Calculated properties

* Sr2Zn3P2O14Te2 in P21/c, monoclinic: r²SCAN electron mass (along b) 1.0 m_e, electron mass (along c) 1.6 m_e, electron mass (along a) 2.8 m_e